Computed values

rev-vdW-DF2 predicts that NH3 on Ru(10-15) with 2.4 Me-amd nm⁻² preadsorbed (1.69 nm² cell, Me-amd: N,N'-dimethylacetamidinate) (remark: this method missed its lab check on clean surfaces) has an adsorption energy (negative if bound) of -0.93 eV.